Task: estimate the r2SCAN meta-GGA result for Ga2SbBi (space group R3m).
Answer: formation enthalpy -0.12 eV per atom

Task: estimate the DFT (PBE) result for a film, in (100) orientation, of NiTiSi2 (around 8 Å in thickness, indices relative to the ordered structure's axes).
Answer: lattice constant a 4.986 Å, unit-cell parameter b 5.524 Å, mean NN distance 2.403 Å and thickness between the outermost atoms 5.983 Å

Q: What does DFT (PBEsol) give for Pt substituting for Ni in CoNiCu4 (space group R-3m) (1 in 4)?
A: The lattice constant a is 3.861 Å, the unit cell dimension c is 18.79 Å, the average bond length at the dopant site (8 nearest neighbors) is 2.465 Å and the relative variation of the volume per atom is 2.411 %.

Task: estimate the PBE+D3(BJ) result for AlGa3N4 (space group P3m1) (remark: doubtful: it includes the strain energy of another functional's geometry).
Answer: alloy formation enthalpy from the P63mc parent compounds AlN and GaN 6.519 meV atom⁻¹